Computed values

monoclinic HfO2 (space group P2_1/c), niobium-vacancy pair (NbHf–VO), O site, CN = 3 (Hf), d_avg = 2.08 Å, M = 1 μB (q = +2), 0 μB (q = +1) by HISS (remark: a lower electronic state was found; the host also self-traps holes; such values missed their lab check) → vertical emission energy for radiative hole capture at charge state +1 3.06 eV, vertical photoionisation energy for hole release from charge state +2 5.46 eV